Calculated properties

Au2AgIn2 in Pmmn by r2SCAN meta-GGA → density of states within about 0.2 eV of the Fermi level 0.316 states/eV per atom
Mn₃Fe₅(112̄0) surface in R3̄m, 4.8 Å thin film by r2SCAN meta-GGA (remark: doubtful) → density of states within about 0.2 eV of the Fermi level 0.819 states/eV per atom, spin polarisation near the Fermi level -30.36 %, largest spin moment on one atom 3.413 μB
Fe₂CoPt(100) surface in I4̄m2, 5.4 Å thin film by HSE06 hybrid DFT (remark: doubtful: the cells may be in different spin or electronic states, so their differences needn't come from the stated change) → density of states within about 0.2 eV of the Fermi level 0.308 states/eV per atom, spin polarisation near the Fermi level -19.61 %, largest spin moment on one atom 3.384 μB
NiAgCu₂Al₆ in Cm by r2SCAN meta-GGA → density of states within about 0.2 eV of the Fermi level 0.245 states/eV per atom
AgIn in P21/m, (100) surface, 13.0 Å film by HISS → density of states within about 0.2 eV of the Fermi level 0.272 states/eV per atom
Sr₃Ni₃Ga₄(112̄0) surface in R3m, 20.5 Å thin film by HSE06 hybrid DFT → density of states within about 0.2 eV of the Fermi level 0.336 states/eV per atom
RbO₂F₂(100) surface in C2/m, 10.0 Å thin film by DFT (PBEsol) → density of states within about 0.2 eV of the Fermi level 0.562 states/eV per atom
RbCo₃O₆, (010) thin film, film thickness ~13 Å, plane indexed on the ordered lattice by DFT-LDA → density of states within about 0.2 eV of the Fermi level 0.577 states/eV per atom, spin polarisation near the Fermi level -59.75 %, largest spin moment on one atom 1.857 μB
Ni₅SiSe₂ in I4/mmm, two-dimensional (2D) nanosheet, thickness of 2 layers by HSE06+D3(BJ) → density of states within about 0.2 eV of the Fermi level 0.392 states/eV per atom
SnCoGe(110) surface in F4̄3m, 14.5 Å thin film by HSE06 hybrid DFT (remark: doubtful) → density of states within about 0.2 eV of the Fermi level 0.404 states/eV per atom
CaYS₂, (110) thin film, slab thickness ca. 11 Å, Miller indices {100} in the underlying cubic lattice, Ba substitution at the outermost Ca positions by r2SCAN meta-GGA → density of states within about 0.2 eV of the Fermi level 0.572 states/eV per atom
YTi₂Al₄ in I4/mmm by HSE06 hybrid DFT → density of states within about 0.2 eV of the Fermi level 0.639 states/eV per atom
TaRuSi(010) surface in Pnma, 5.8 Å thin film by optB88-vdW → density of states within about 0.2 eV of the Fermi level 0.955 states/eV per atom
RuNiCuAl₂(100) surface in I4mm, 4.4 Å thin film by HSE06 hybrid DFT → density of states within about 0.2 eV of the Fermi level 0.426 states/eV per atom
TiCo4Ge6 in I-42m, (001) surface, 12.7 Å film by r2SCAN meta-GGA → density of states within about 0.2 eV of the Fermi level 0.571 states/eV per atom
Sc4HfRu in P4/mmm, (110) surface, 9.0 Å film by r2SCAN meta-GGA → density of states within about 0.2 eV of the Fermi level 1.157 states/eV per atom
CaRuBN in P4/nmm by HSEsol → density of states within about 0.2 eV of the Fermi level 0.402 states/eV per atom
La4AuAg2Ga in R-3m by r²SCAN+SOC → density of states within about 0.2 eV of the Fermi level 0.789 states/eV per atom
Ti2FeIn in P4/mmm, (110) surface, 4.1 Å film by DFT (PBEsol) → density of states within about 0.2 eV of the Fermi level 1.032 states/eV per atom
ZrTa₂NbN₄ in P6̄m2 by r²SCAN+D3(BJ) → density of states within about 0.2 eV of the Fermi level 0.219 states/eV per atom
SrMnSb₂(100) surface in P4/nmm, 8.7 Å thin film by r2SCAN meta-GGA (remark: not the ground state) → density of states within about 0.2 eV of the Fermi level 0.439 states/eV per atom, spin polarisation near the Fermi level 41.19 %, largest spin moment on one atom 3.537 μB
BaLa2Co in P-3m1, (11-20) surface, 10.1 Å film by HSE06 hybrid DFT → density of states within about 0.2 eV of the Fermi level 0.999 states/eV per atom
Ti₂Ag(100) surface in I4/mmm, 5.8 Å thin film by BEEF-vdW → density of states within about 0.2 eV of the Fermi level 1.648 states/eV per atom
Sc₅Si₂Te₂, (001) thin film, about 11 Å thick, orientation given in the ordered crystal's axes, with yttrium in place of the outermost scandium by r2SCAN meta-GGA → density of states within about 0.2 eV of the Fermi level 0.869 states/eV per atom
YAuSi(112̄0) surface in P6̄m2, 6.4 Å thin film by MS1 → density of states within about 0.2 eV of the Fermi level 0.529 states/eV per atom
ZrCuSn(010) surface in Pnma, 8.6 Å thin film by optB86b-vdW → density of states within about 0.2 eV of the Fermi level 0.671 states/eV per atom
Mn₂Ga₂Si(0001) surface in P3̄m1, 10.0 Å thin film by HSE06 hybrid DFT → density of states within about 0.2 eV of the Fermi level 0.388 states/eV per atom, spin polarisation near the Fermi level -18.73 %, largest spin moment on one atom 3.901 μB
YPt₂GaGe(100) surface in P4/nmm, 8.3 Å thin film by BEEF-vdW (remark: doubtful) → density of states within about 0.2 eV of the Fermi level 0.489 states/eV per atom
PdNi₄(110) surface in I4/mmm, 9.0 Å thin film by HSE06 hybrid DFT (remark: doubtful: the cells may be in different spin or electronic states, so their differences needn't come from the stated change) → density of states within about 0.2 eV of the Fermi level 0.260 states/eV per atom, spin polarisation near the Fermi level -28.25 %, largest spin moment on one atom 1.184 μB
ScAuAg, (110) thin film, roughly 7 Å in thickness, outermost Ag sites occupied by Pd by optB88-vdW → density of states within about 0.2 eV of the Fermi level 0.662 states/eV per atom
ScNi₈P₂(001) surface in C2/m, 6.7 Å thin film by r²SCAN+rVV10 → density of states within about 0.2 eV of the Fermi level 0.612 states/eV per atom
YZr2N3 in I4/mmm, (001) surface, 13.9 Å film by r²SCAN+D3(BJ) → density of states within about 0.2 eV of the Fermi level 0.252 states/eV per atom